MgZnO2 (Pmc21), B on the Zn site, ordered alloy; DD-RSH-CAM; distance from the B atom to its nearest neighbour, O (charge +1) 1.53 Å; displacement of the B atom from the lattice site (charge +1) 0.03 Å